Computed values

According to r²SCAN, Cs2HgF6 in P63mc has a CBM effective mass of 19.00 m₀.
At the r²SCAN level, VRuB in P-62m shows a CIELAB lightness L* of 81, a redness (a*) of -2, a colour coordinate b* of -1 and a C* (CIELAB color) of 3.
According to r²SCAN+rVV10, K2PuAl2Sb4 in C2/m has a modulus of the Pu atomic spin moment with SO coupling of 4.62 Bohr magnetons.
At the r²SCAN level, LaTiRh in P4/nmm shows a ħω_p (intraband, unscreened) of 4.36 eV, a minimum unscreened plasma energy over polarizations of 4.11 eV, a lowest-energy plasmon of 11.36 eV, a fraction of incident sunlight absorbed by an opaque specimen of 44 %, a daylight transmittance of a 10 nm film of 21 % and a hyperbolic bandwidth of 0.00 eV.
At the r²SCAN level, HfTi5N5 in C2/m shows a 5d orbital population per Hf atom (occupied states) of 2.3, an occupied Hf 5d band centre relative to E_F of -5.15 eV, a 3d orbital population per Ti atom (occupied states) of 2.6, an occupied Ti 3d band centre relative to E_F of -3.07 eV, a 2p orbital population per N atom (occupied states) of 4.2 and an occupied N 2p band centre relative to E_F of -5.53 eV.
At the r²SCAN shifted to the HSE06 gap level, Zr3TiO8 in I-42m shows an ordinary refractive index at 589 nm of 2.27 and a n (E ∥ c, λ = 589 nm) of 2.15.
According to r²SCAN+rVV10, ScSnTe3 in P21/m has an EFG V_zz (Sc) of 0.29 ×10²¹ V/m², an EFG asymmetry (Sc) of 0.13, a Sc NQCC (absolute value) of 1.54 MHz, a highest nuclear quadrupole resonance frequency of scandium of 0.329 MHz, an EFG V_zz (Sn) of 3.86 ×10²¹ V/m² and an EFG asymmetry (Sn) of 0.06.
According to r²SCAN+rVV10, C16H12Cl4N2 in P21/c has a 3p orbital population per Cl atom (occupied states) of 5.1 and a centroid of the occupied Cl 3p PDOS (E_VBM = 0) of -3.24 eV.
At the r²SCAN level, MgPd5Zn4 in P4/mmm shows a D(E_F) of 0.23 per eV per atom.
According to HSE06, CsBi4F13 in I-4 has a calculated direct gap E_g^dir of 6.69 eV, a calculated electronic band gap E_g with SOC included of 5.74 eV and a calculated lowest direct bandgap including spin-orbit interaction of 5.94 eV.
According to r²SCAN, Cu5Al2Si in I4/mmm has a nearest-neighbour Cu–Cu distance of 2.53 angstrom, a shortest Cu–Si distance of 2.53 angstrom and a shortest Cu–Al distance of 2.57 angstrom.
At the r²SCAN level, monoclinic tungsten diphosphide shows a worst-axis resistivity scaling figure of merit ρ_0 × λ of 44.2 ×10⁻¹⁶ Ω m².